formula & space group & functional & remark & energy of mixing from CuInSeS and CuInTeS in the P1 structure [meV/atom] \\
\hline
Cu2In2TeSeS2 & P1 & HSE06 & doubtful: the k-mesh, or the interpolation on it, may be too coarse & 4.182 \\